DFT results

α-cristobalite SiO2(101) surface with 4.9 single silanol groups per nm², band of the Si-O stretch of OH bonded to Si (mixed with the motion of the slab's own bonds; the highest in wavenumber of 3 such; one mode per cell) at the reacting site after the step O-H* + SiPh(OMe)3 → O-SiPh(OMe)2* + MeOH, 1.6 nm² cell; r²SCAN+rVV10 (remark: the product may have lower forms); mean length of the stretching bonds: 1.607 Å; Cartesian force constant between the bond's two atoms (along the bond): 29.6 eV/Å²; share of the named motion in the band: 67 %
(0001) surface of β-Si3N4 bearing 6.0 NH2 and 6.0 NH per square nanometer, band of the Si-N stretch of NH2 bonded to Ru and Si (one mode per cell) at the reacting site after the step Ru(chd)(CO)3 → Ru(chd)(CO)2* + CO (chd = 1,3-cyclohexadiene), 1.5 nm² cell; r²SCAN+rVV10 (remark: the product may have lower forms); mean length of the stretching bonds: 1.776 Å; Cartesian force constant between the bond's two atoms (along the bond): 14.8 eV/Å²; share of the named motion in the band: 80 %
hydroxyl-terminated α-Al2O3(0001) (15.3 μ-OH/nm²), band of the symmetric Ru-C stretch of C bonded to O and Ru (mixed with the skeletal bend at C bonded to O and Ru; one mode per cell) at the reacting site after the step Ru(chd)(CO)3 → Ru(chd)(CO)2* + CO (chd = 1,3-cyclohexadiene), 1.4 nm² cell; r²SCAN+rVV10 (remark: the product may have lower forms); mean length of the stretching bonds: 1.873 Å; Cartesian force constant between the bond's two atoms (along the bond): 11.6 eV/Å²; share of the named motion in the band: 62 %
hydroxylated h-La2O3(0001) (10.0 OH nm⁻²), band of the Hf-O stretch of O bonded to Hf and three La (mixed with the La-O stretch of O bonded to Hf and three La; one mode per cell) at the reacting site before the step O-H* + O-HfCl3* → (O)2HfCl2* + HCl (earlier: HfCl4 binds at O-H and loses Cl as HCl), 1.2 nm² cell; r²SCAN+rVV10 (remark: one of several forms of this termination); mean length of the stretching bonds: 1.952 Å; Cartesian force constant between the bond's two atoms (along the bond): 15.9 eV/Å²; share of the named motion in the band: 58 %
otherwise H-terminated Si(110), band of the symmetric Ge-Cl stretch of Cl bonded to Ge (mixed with the Ge-Si stretch of Si bonded to Ge and three Si; motion of the slab's own bonds; one mode per cell) at the reacting site after the step GeCl4(g) → GeCl3* + Cl* (at two bonded surface atoms (bare Si and bare Si)), 1.3 nm² cell; r²SCAN+rVV10 (remark: the product may have lower forms); mean length of the stretching bonds: 2.161 Å; Cartesian force constant between the bond's two atoms (along the bond): 12.3 eV/Å²
amorphous HfO2 with 6.7 OH/nm², band of the O-H stretch of hydrogen-bonded OH bonded to two Hf (the lower in wavenumber of 2 such; one mode per cell) at the reacting site after the step O-H* + O-HfCl3* → (O)2HfCl2* + HCl (earlier: HfCl4 binds at O-H and loses Cl as HCl), 1.2 nm² cell; r²SCAN+rVV10 (remark: one small patch, and a learned potential made the glass; the product may have lower forms); mean length of the stretching bonds: 0.974 Å; Cartesian force constant between the bond's two atoms (along the bond): 43.7 eV/Å²; hydrogen-bond length from H to O: 2.02 Å